Computed values

When a nanosheet of BiPSeTe2 is calculated with HSE03, the calculated smallest direct gap is 1.075 eV.

When Hg4ZnTe5 (space group I-4m2) is calculated with PET-OMAD-S (machine-learned potential), the energy of formation is -0.2 eV per atom.

When Fe3AgB2 (space group P6422) is calculated with PBE, the net moment is 1.0 μB per atom.

We ran PET-OMAD-S+D3(BJ) (machine-learned potential) on MoS3Se5W3 (space group Cm) (-0.8% equibiaxial strain in (100)) and found that its volume is 18 Å³ per atom.

When NiSbTe4 (space group P2/m) (+1.6% biaxial strain in the (010) plane, other dimensions held) is calculated with PBE+D3(BJ), the mean distance to the nearest neighbour is 2.708 Å, the shortest distance from Sb to its first shell of neighbours is 3.030 Å and the longest distance from Sb to its first shell of neighbours is 3.066 Å.

We ran r²SCAN on zinc-blende carborundum (uniaxial strain ∥ [001]: -1%) and found that its lowest optical phonon at the zone centre (negative if imaginary) is 801.3 cm⁻¹.

We ran MACE-MPA-0 (machine-learned potential) on Fe3Co2Ni7 (space group Amm2) and found that its volume is 11 Å³ per atom.

When Mn2Ti (space group P63/mmc) (-2% equibiaxial strain in (0001)) is calculated with PBEsol, the calculated band gap is 0.0 eV.